Simulation summary

Zr2IrPtCu2Al2 (space group P-4m2, tetragonal) by HISS => DOS near E_F (about ±0.4 eV) 0.391 states/eV per atom
FeNi4 (space group R-3m, rhombohedral), Cu_Ni center (next to 3 Fe and 9 Ni), 1 in every 28 substituted by r2SCAN => DOS near E_F (about ±0.4 eV) 0.991 states/eV per atom, spin polarization around the Fermi energy -71.60 %, total spin moment per cell 39.12 μ_B, max. atomic spin moment m_s 2.892 μ_B
Bi3Se4 (space group R-3m, rhombohedral), P_Se center (6-fold site), 1 in every 16 substituted by r2SCAN+SOC => DOS near E_F (about ±0.4 eV) 0.294 states/eV per atom
Mo3B2 (space group P4/mbm, tetragonal) by SCAN+rVV10 => DOS near E_F (about ±0.4 eV) 0.482 states/eV per atom
BaPt4In6 (space group P-6m2, hexagonal), neutral V_In center (12-fold site), 33-atom host supercell by HSE03 => DOS near E_F (about ±0.4 eV) 0.353 states/eV per atom
BaCa3Pd (space group Pm-3m), Ni substituting for Pd, 1 in 8 by PBEsol => DOS near E_F (about ±0.4 eV) 0.896 states/eV per atom
MnGa (space group R-3m, rhombohedral), Ge_Ga center (site 1 of 3), 1 in every 13 substituted by PBEsol => DOS near E_F (about ±0.4 eV) 0.867 states/eV per atom, spin polarization around the Fermi energy 19.47 %, total spin moment per cell 23.34 μ_B, max. atomic spin moment m_s 2.143 μ_B
CoCu3Al4 (space group P4/mmm), Si substituting for Al (next to 6 Al and 8 Cu), 1 in 16 by r2SCAN => DOS near E_F (about ±0.4 eV) 0.218 states/eV per atom, spin polarization around the Fermi energy 4.08 %, total spin moment per cell 2.692 μ_B, max. atomic spin moment m_s 0.862 μ_B
LaTi2Zn9 (space group C2/m, monoclinic), neutral V_Ti center, 36-atom host supercell by HISS => DOS near E_F (about ±0.4 eV) 0.300 states/eV per atom, spin polarization around the Fermi energy -5.32 %, total spin moment per cell 7.777 μ_B, max. atomic spin moment m_s 1.336 μ_B
Ba3Pt7B2 (space group C2/m, monoclinic), neutral V_Pt center (13-fold site), 36-atom host supercell by r2SCAN => DOS near E_F (about ±0.4 eV) 0.287 states/eV per atom
YCo2Ga2 (space group I4/mmm, tetragonal), Lu_Y center, 1 in every 5 substituted by r2SCAN => DOS near E_F (about ±0.4 eV) 0.593 states/eV per atom
NiCu5Al4 (space group Cm, monoclinic), neutral V_Cu center (next to 6 Al, 4 Cu and 2 Ni), 30-atom host supercell by HSE06 => DOS near E_F (about ±0.4 eV) 0.265 states/eV per atom
T2-Ta5B2Si (space group I4/mcm, tetragonal), neutral Si_B center, 32-atom host supercell by r2SCAN+SOC => DOS near E_F (about ±0.4 eV) 0.283 states/eV per atom
Sr3Ag2Zn2P4 (space group P-3m1, trigonal), Si_P center (4-fold site), 1 in every 16 substituted by r2SCAN => DOS near E_F (about ±0.4 eV) 0.086 states/eV per atom
SnPtSSe3 (space group P3m1, trigonal), neutral H_i center, 24-atom host supercell by r2SCAN+D3(BJ) => DOS near E_F (about ±0.4 eV) 0.264 states/eV per atom
MgIn5Se8 (space group I-4m2, tetragonal), neutral V_In center (6-fold site), 28-atom host supercell by PBEsol (remark: doubtful: it relaxed to a cell whose proportions differ from the given one's by over 8%) => DOS near E_F (about ±0.4 eV) 0.437 states/eV per atom
TiCu6GeSe8 (space group I-4m2, tetragonal), neutral Cu_Se center (next to 3 Cu and 1 Ge), 32-atom host supercell by PBEsol => DOS near E_F (about ±0.4 eV) 0.505 states/eV per atom
Ca2MgPt4Al3 (space group P-4m2), In substituting for Mg, 1 in 4 by HSE06 => DOS near E_F (about ±0.4 eV) 0.351 states/eV per atom
Co4NiSi10 (space group I4/mmm, tetragonal) by LDA => DOS near E_F (about ±0.4 eV) 0.298 states/eV per atom
Pt5Se7STe2 (space group P-1, triclinic), small pair separation by vdW-DF2 => DOS near E_F (about ±0.4 eV) 0.279 states/eV per atom
Nb2V3Rh (space group P63/mmc), Zr substituting for Nb, 1 in 12 by r2SCAN => DOS near E_F (about ±0.4 eV) 0.984 states/eV per atom
Ta4CoSi (space group I422, tetragonal), neutral V_Ta center, 24-atom host supercell by r2SCAN => DOS near E_F (about ±0.4 eV) 0.813 states/eV per atom
Pt8Te (space group I4/mmm) by HSEsol => DOS near E_F (about ±0.4 eV) 0.710 states/eV per atom
Ca2Ga2Al5 (space group P4/mmm, tetragonal) by r2SCAN+SOC => DOS near E_F (about ±0.4 eV) 0.305 states/eV per atom
SrCa2Pt9 (space group R-3m, rhombohedral) by r2SCAN => DOS near E_F (about ±0.4 eV) 0.538 states/eV per atom
SrIrBN (space group P4/nmm), O substituting for N, 1 in 8 by PBEsol => DOS near E_F (about ±0.4 eV) 0.354 states/eV per atom
Ir7Cu (space group Fm-3m) by TM => DOS near E_F (about ±0.4 eV) 1.201 states/eV per atom
MgLa2Ir3Ge4 (space group C222, orthorhombic) by r2SCAN => DOS near E_F (about ±0.4 eV) 0.541 states/eV per atom
Mg2Ni10AsP3 (space group C2) by r2SCAN => DOS near E_F (about ±0.4 eV) 0.555 states/eV per atom, ΔE_mix vs. Immm MgNi5P2 and Immm MgNi5As2 3.513 meV/atom
Ta2Nb3VC3 (space group P3m1), Cr substituting for V, 1 in 4 by r2SCAN => DOS near E_F (about ±0.4 eV) 0.393 states/eV per atom
Ta3Ni (space group Pm-3n, cubic), Hf_Ta center, 1 in every 24 substituted by BEEF-vdW => DOS near E_F (about ±0.4 eV) 0.987 states/eV per atom
YbAgSe2 (space group P212121, orthorhombic) by GAM => DOS near E_F (about ±0.4 eV) 0.000 states/eV per atom